DFT results

We ran GGA-PBEsol on cadmium gallate (R3m) (applied [1-100]–[0001] shear of +3%) and found that its mean NN distance is 1.960 Å, its minimum first-shell distance around Ga is 1.845 Å and its maximum distance from Ga to its first-shell neighbors is 2.072 Å.
We ran GGA-PBE on CuIr (P-6m2) (same cell size and shape as NiCu) and found that its mean NN distance is 2.509 Å and its ⟨dNN⟩ (Ir site, 12-fold coordination) is 2.523 Å.